Calculated properties

| Crystal | Symmetry | Method | Result |
|---|---|---|---|
| tetragonal BeCo2Si | P4/mmm | HSE12s | elastic modulus C13 134.9 GPa; elastic modulus C33 480.3 GPa; elastic modulus C44 168.5 GPa; Poisson's ratio (Hill) 0.236; longitudinal sound speed in the polycrystalline material 8.172 km/s; transverse elastic wave velocity in the polycrystal 4.803 km/s |
| tetragonal W2CoPtNi2 | P4mm | DFT-PBEsol | elastic modulus C13 220.9 GPa; elastic modulus C33 343.7 GPa; elastic modulus C44 155.2 GPa; largest single-site spin moment (m_max) 0.987 μ_B; Poisson's ratio (Hill) 0.329; longitudinal sound speed in the polycrystalline material 5.120 km/s |